DFT (PBEsol) predicts that Ru in Fm-3m (in tension along [100], other stresses relaxed) has a true stress σ at a tensile strain of 1% of 3.40 GPa, a true stress σ at a tensile strain of 2.5% of 8.43 GPa and a true stress σ at a tensile strain of 5% of 17.2 GPa. HSE06 + Boltzmann transport with a constant mean free path predicts that TaTe4 in P4/mcc (r2SCAN-relaxed structure) (remark: the same calculation in r2SCAN missed its lab check; without dispersion, so weakly bound layers or chains may lie too far apart; so anisotropic that a polycrystal's value can lie far from the mean) has a low-field ordinary Hall constant at 295 K for a field applied along the a direction (positive if hole-like) of -7.45 ×10⁻¹⁰ m³/C, a low-field ordinary Hall coefficient R_H at 295 K for B ∥ c of -26.7 ×10⁻¹⁰ m³/C and a directionally averaged low-field Hall coefficient R_0 at T = 295 K of -13.9 ×10⁻¹⁰ m³/C. rev-vdW-DF2 predicts that Al(N(CH3)2)(C2H5)2 on the Al/Sc-terminated Al3Sc(111) surface has a length of the longest C-C bond within the adsorbed species of 1.54 Å, a d_Al–N of the adsorbed species of 1.98 Å and a d_C–N of the adsorbed species of 1.48 Å. PBE0-D3(BJ) gives the gas-phase reaction ZnH(NEt2) → ZnH2 + EtN=CHMe (remark: not checked against measurements) a H_TS − H_reactants at 298 K, single step of 163.5 kJ/mol and an entropy change from reactants to transition state at 298 K and 1 bar, one step of 6 J/(mol K). r2SCAN with semicore states gives an O atom (bonded to 1 In, 1 Ga and 2 Zn at 1.84 to 2.33 Å) in amorphous indium gallium zinc oxide with an atomic ratio of In:Ga:Zn = 2:1:1 (undefected host, quenched structure no. 2) (remark: such values missed their lab check; a learned potential made the glass; the sign means little, as η is near 1) a ¹⁷O quadrupolar coupling constant C_Q of 2.55 MHz. r2SCAN+rVV10 gives Hf(OiPr)4 adsorbed on amorphous SiO2 with 4.1 F per nm² (non-dissociative adsorption, θ = 0.69 nm⁻²) (remark: one small patch, and a learned potential made the glass; the surface is metastable, as it has a lower form) a length of the shortest adsorbate-to-surface Hf-F bond of 2.11 Å, a length of the shortest adsorbate-to-surface O-Si bond of 1.70 Å, a maximum change in Hf–O bond length upon adsorption of 0.323 Å, a maximum change in C–O bond length upon adsorption of 0.072 Å and a maximum adsorption-induced C–C bond length change of -0.011 Å. r2SCAN+rVV10//rev-vdW-DF2 predicts that AlH3Br(ads) + TiBr3(ads) → TiHBr3(ads) + AlH2Br(ads) on Al-terminated γ-TiAl(110) (remark: the same calculation in rev-vdW-DF2 missed its lab check; a bond is so stretched that an adsorbate may be little more than its pieces; the energy of spin polarization is rev-vdW-DF2's; the slab's lower magnetic state isn't used; further bonds break past the saddle) has a barrier height from the separately adsorbed reactants of 0.10 eV. optB88-vdW//rev-vdW-DF2 gives OH-covered Al-terminated RuAl(100) (surface cell area 1.07 nm²) (remark: not checked against measurements) a ΔE_f per adsorbate at 0.9 nm^-2 vs. H2O(g) and H2(g), mean of -1.47 eV, a ΔE_f per adsorbate at 3.7 nm^-2 vs. H2O(g) and H2(g), mean of -1.64 eV, a ΔE_f per adsorbate at 5.6 nm^-2 vs. H2O(g) and H2(g), mean of -1.65 eV, a ΔE_f per adsorbate at 7.4 nm^-2 vs. H2O(g) and H2(g), mean of -1.55 eV and a ΔE_f per adsorbate at 14.9 nm^-2 vs. H2O(g) and H2(g), mean of -1.27 eV. LAK on r2SCAN geometries predicts that an In atom (bonded to 5 O and 1 H; to 5 O without the defect; 2.24 Å from the defect) at an O vacancy holding one H (charge -1; as H on metal; the missing O was bonded to 2 Ga and 1 Zn; nearest metals In at 2.0 Å, In at 2.1 Å, In at 2.4 Å, Ga at 2.8 Å and Ga at 3.5 Å) in non-crystalline InGaZnO4 (remark: such values missed their lab check, which had only other elements; a learned potential made the glass; it may ionize in a larger cell; metals trap two of the electrons, and in HSE06 such forms are almost never as stable as charge +1) has a ¹¹⁵In quadrupolar coupling constant C_Q of -166 MHz. LAK on r2SCAN geometries predicts that an O atom (bonded to 3 Ga; 3.27 Å from the defect) at an O vacancy holding one H (charge -1; as H on metal; the missing O was bonded to 2 Ga and 1 Zn; nearest metals Ga at 1.4 Å, Zn at 1.5 Å, Ga at 2.1 Å, Zn at 3.1 Å and Ga at 3.3 Å) in amorphous Ga-Zn oxide (Ga:Zn = 2:1) (remark: such values missed their lab check; a learned potential made the glass; metals trap two of the electrons, and in HSE06 such forms are almost never as stable as charge +1) has a ¹⁷O quadrupolar coupling constant C_Q of 5.27 MHz. transition-state theory on rev-vdW-DF2//r2SCAN+rVV10 gives the reaction AsH3(g) → AsH2* + H* (dissociative adsorption; AsH2 goes to the Al atom and H to the As atom) at two bonded surface atoms (bare Al and bare As) on bare AlAs(110) surface (1.36 nm² surface cell) (remark: r2SCAN+rVV10 missed its lab check on barriers; a higher saddle may lie on the way) a log10 r (r in s⁻¹ per free site), from the gas phase at 1 Torr and 400 °C of 0.1, a log10 r (r in s⁻¹ per free site), from the gas phase at 1 Torr and 550 °C of 0.7, a log10 r (r in s⁻¹ per free site), from the gas phase at 1 Torr and 700 °C of 1.1, a log10 of the rate constant in s⁻¹ from the adsorbed state at 400 °C of 5.9, a log10 of the rate constant in s⁻¹ from the adsorbed state at 550 °C of 7.2 and a log10 of the rate constant in s⁻¹ from the adsorbed state at 700 °C of 8.1. transition-state theory on r2SCAN+rVV10 predicts that one Ar atom on unsupported monolayer graphene containing a six-atom ring vacancy with substitutional N at its 6 edge sites (remark: not checked against measurements; rough, by a factor of ten or more; no tunnelling) has a base-10 logarithm of the membrane-crossing rate per opening in s⁻¹ from the gas phase at 1 bar and 25 °C of -5.3, a log10 of the pre-exponential term of the membrane-crossing rate in s⁻¹ per pore, from feed gas at 1 bar and 25 °C of 5.8, a base-10 logarithm of the membrane-crossing rate per opening in s⁻¹ from the gas phase at 1 bar and 400 °C of 1.1 and a log10 of the pre-exponential term of the membrane-crossing rate in s⁻¹ per pore, from feed gas at 1 bar and 400 °C of 6.0. CCSD(T)//PBE0-D3(BJ) predicts that the gas-phase reaction ReCp(CO)2(py) → ReCp(CO)2 + pyridine (py: pyridine) (remark: not checked against measurements) has a bond dissociation enthalpy (BDE) at 298 K of 191.1 kJ/mol. HSE06-D3//r2SCAN+rVV10 gives hexafluoroacetylacetone (enol) adsorbed on bare anatase TiO2(101) (non-dissociative adsorption, θ = 0.86 nm⁻²) (remark: not checked against measurements; at best metastable, as a reacted form is lower in r2SCAN+rVV10) an electronic adsorption energy ΔE_ads, exothermic negative of -1.10 eV. HSE06 on r2SCAN+rVV10 geometries predicts that a free-standing (010) film of 6 cation layers cut from monoclinic (P21/c) ZrO2 (at +3% biaxial strain, bare) (remark: not checked against measurements) has a surface energy σ (mean of both faces, relative to the equally strained crystal) of 1.6 J/m^2, an E_rel (ref. bulk m-phase, P21/c, at zero strain) of 522.1 meV per cation, an energy of the equally strained parent crystal relative to the unstrained bulk monoclinic (P21/c) phase of 43.9 meV per cation and an absolute difference in E_vac between the top and bottom surfaces of 0.00 eV. r2SCAN+rVV10 gives the reaction O-H* + MoCl5 → O-MoCl4* + HCl at a full inhibitor layer of 1-octanethiol (bound by OctSH + OH* → C8H17S* + H2O; 4.5 per nm²) on amorphous Al2O3 with 7.2 OH per nm² (1.11 nm² cell) (remark: not checked against measurements; a higher saddle may lie on the way; from a constrained structure, not a true saddle; one patch of a glass that a learned potential made; the slab has a lower form) a TS energy relative to separated reactants of 2.08 eV, a ΔE‡ (from the adsorbed state) of 2.60 eV and a TS energy on the inhibited surface relative to that on the uninhibited surface, each at its best site of 3.39 eV.